LaAgTi2O6 (No. 123), +2.4% biaxial strain in the (001) plane
functional: PBEsol
strain energy per atom: 12.59 meV per atom
average in-plane normal stress (+ tensile, − compressive): 7.316 GPa

GeSb2Te4 (R3m), +3% biaxial strain in the (0001) plane
functional: HSE06
remark: doubtful: the step to a band edge, which was taken from another method's bands, may not hold here
computed minimum direct band gap: 0.346 eV

MoS2, 2D sheet, +1% biaxial strain in its plane
functional: LAK
lowest optical-branch frequency at the BZ center (negative for an imaginary mode): 276.4 cm^-1

AlIn3N4 (Cm)
functional: PW91
computed minimum direct band gap: 0.396 eV